Simulation summary

r2SCAN+SOC run on Hg2ZnSe3 (Cc, No. 9), hole carriers (remark: The undoped crystal's own electrons and holes change the coefficient by 10 μV/K or more up to 10¹⁹ per cm³ at 300 K, up to 10²⁰ at 600 K and up to 10²⁰ at 900 K, and the second set's often at heavier doping and lower temperature too. Those values, of which some even have their sign reversed, hang on the gap, and on giving electrons and holes the same relaxation time. r2SCAN usually makes a gap too narrow. HSE06 gives these bands a gap of 0.47 eV) finished: thermopower at 900 K for a doping level of 1e+18 cm⁻³ = -66 μV/K, thermopower at 900 K for a doping level of 1e+19 cm⁻³ = 2 μV/K, thermopower at 900 K for a doping level of 1e+20 cm⁻³ = 234 μV/K, thermopower at 900 K for a doping level of 1e+21 cm⁻³ = 122 μV/K
r2SCAN+SOC run on CaAl2C2 (P-3m1, No. 164), electrons as charge carriers (remark: The undoped crystal's own electrons and holes change the coefficient by 10 μV/K or more up to 10¹⁸ per cm³ at 900 K, and the second set's often at heavier doping and lower temperature too. Those values hang on the gap, and on giving electrons and holes the same relaxation time. r2SCAN usually makes a gap too narrow. HSE06 gives these bands a gap of 1.59 eV) finished: thermopower at 900 K for a doping level of 1e+18 cm⁻³ = -631 μV/K, thermopower at 900 K for a doping level of 1e+19 cm⁻³ = -466 μV/K, thermopower at 900 K for a doping level of 1e+20 cm⁻³ = -271 μV/K, thermopower at 900 K for a doping level of 1e+21 cm⁻³ = -101 μV/K